Relaxed structures from a DFT study of La on Hf's site next to Mg on Hf's site in HfZrO4 (Pc); polar orthorhombic phase, Hf and Zr in alternate (001) planes

They can include metastable forms, forms that only their symmetry keeps from distorting, and reference structures, such as a clean host or a free molecule. Many lattices were held, and may come from another functional. Learned potentials proposed many of the starting structures, and made any amorphous part.

A supercell with the defect (22 Hf, 1 La, 1 Mg, 96 O and 24 Zr atoms, net moment 1 μB), relaxed in HSE06:
144
Lattice="-5.2731 -10.1022 5.0861 -5.25 5.0511 -10.1482 5.2808 -5.0511 -10.1641" pbc="T T T"
Zr -0.147 -1.236 -17.74
O -1.302 -4.81 -16.572
O -1.39 0.185 -16.452
O -0.694 -2.187 -15.914
Mg -2.514 -5.803 -15.289
Hf 0.184 -3.9 -15.24
Hf -2.438 -1.18 -15.207
O -3.875 -5.2 -13.96
O -1.187 -4.935 -13.979
O -3.819 -0.164 -13.968
O -1.203 0.168 -13.933
O -4.545 -2.85 -13.42
O 0.698 -2.9 -13.406
O -1.915 -2.194 -13.41
O -4.346 -7.838 -13.167
Zr -5.401 -6.176 -12.678
Zr -0.068 -6.152 -12.681
Zr -2.769 -3.898 -12.705
Zr 2.491 -3.859 -12.692
Zr -0.139 -1.193 -12.676
Zr -2.771 1.189 -12.676
O -1.914 -7.125 -12.56
Zr -2.816 -9.025 -12.526
O 3.781 -4.97 -11.476
O -4.037 -10.311 -11.354
O -1.358 -9.959 -11.363
O -4.004 -5.239 -11.392
O 1.231 -5.212 -11.398
O -1.346 -4.783 -11.4
O -4.023 -0.179 -11.415
O -1.396 0.197 -11.399
O -3.332 -2.857 -10.864
O 1.958 -2.843 -10.879
O -5.96 -2.189 -10.898
O -5.956 -7.237 -10.845
O -0.65 -7.22 -10.827
O -0.685 -2.151 -10.833
O -3.328 2.188 -10.844
O -3.305 -8.038 -10.584
Hf 0.227 -8.981 -10.151
Hf -2.437 -6.234 -10.199
Hf -2.432 -1.177 -10.151
Hf -5.062 1.186 -10.162
Hf -2.452 -11.313 -10.112
Hf -5.107 -8.932 -10.096
Hf 2.808 -6.252 -10.139
Hf -5.048 -3.851 -10.146
Hf 0.193 -3.849 -10.142
O -3.845 -10.333 -8.851
O -1.208 -9.899 -8.902
O -3.823 -5.245 -8.898
O 1.416 -5.234 -8.896
O -6.44 -4.875 -8.895
O -1.2 -4.862 -8.903
O -3.839 -0.204 -8.888
O -6.454 0.165 -8.944
O -1.2 0.183 -8.882
O 3.982 -4.975 -8.809
O -1.907 -12.296 -8.367
O 0.708 -7.911 -8.391
O 3.353 -7.293 -8.367
O -7.133 -2.182 -8.414
O -7.192 -7.22 -8.337
O -1.936 -7.182 -8.314
O -4.564 -2.874 -8.338
O 0.738 -2.858 -8.339
O -1.923 -2.179 -8.342
O -4.565 2.126 -8.321
O -4.624 -7.977 -8.249
Zr -7.928 -3.91 -7.685
Zr -5.43 -1.122 -7.67
Zr -0.152 -11.223 -7.645
Zr -2.798 -8.89 -7.643
Zr 2.485 -8.937 -7.615
Zr -5.394 -6.249 -7.596
Zr -0.156 -6.225 -7.626
Zr -2.788 -3.874 -7.627
Zr 2.491 -3.886 -7.622
Zr -0.15 -1.177 -7.613
Zr -2.784 1.17 -7.604
O 1.182 -10.2 -6.403
O -1.437 -9.782 -6.354
O -9.13 -5.244 -6.38
O -4.038 -10.276 -6.318
O -3.992 -5.262 -6.338
O 1.232 -5.227 -6.343
O -6.585 -4.893 -6.335
O -1.403 -4.832 -6.344
O -4.049 -0.234 -6.321
O -1.404 0.184 -6.322
O -0.736 -12.039 -5.884
O -3.356 -7.901 -5.771
O 1.931 -7.906 -5.795
O -0.693 -7.191 -5.773
O -3.477 -2.822 -5.806
O 1.916 -2.845 -5.813
O -7.77 -2.645 -5.791
O -6.319 -2.36 -5.753
O -0.745 -2.208 -5.806
O -3.354 2.171 -5.789
O -5.98 -7.235 -5.75
Hf -2.459 -11.204 -5.102
Hf -5.082 -8.922 -5.065
Hf 0.167 -8.914 -5.082
Hf -7.712 -6.217 -5.054
Hf -2.425 -6.237 -5.087
Hf 0.186 -3.874 -5.084
Hf -2.443 -1.187 -5.075
La 0.146 -13.867 -5.023
Hf -5.053 -3.978 -5.043
O -3.841 -10.282 -3.79
O -1.243 -9.886 -3.817
O -3.854 -5.236 -3.822
O -1.206 -4.861 -3.834
O -6.496 -4.84 -3.767
O -3.804 -0.166 -3.816
O -1.169 0.17 -3.811
O -9.07 -5.34 -3.692
O -1.811 -12.349 -3.358
O -1.946 -7.205 -3.255
O 0.701 -2.863 -3.27
O -4.607 -2.84 -3.307
O -1.926 -2.19 -3.29
O -4.565 -7.93 -3.243
O -7.184 -7.249 -3.227
Zr -0.148 -6.225 -2.559
Zr -2.79 -3.859 -2.553
Zr -2.797 -8.905 -2.525
Zr -5.436 -6.263 -2.511
Zr -0.131 -1.172 -2.516
O -4.052 -10.28 -1.253
O -1.402 -9.917 -1.261
O -4.024 -5.252 -1.281
O -1.404 -4.843 -1.291
O -3.362 -2.862 -0.755
O -3.349 -7.921 -0.681
O -5.968 -7.255 -0.67
O -0.695 -2.179 -0.704
Hf -2.445 -11.295 -0.004
Hf -5.074 -8.938 0.041
Hf -2.428 -6.226 -0.04
O -3.817 -10.276 1.237
O -3.825 -5.234 1.222
O -4.513 -7.939 1.964
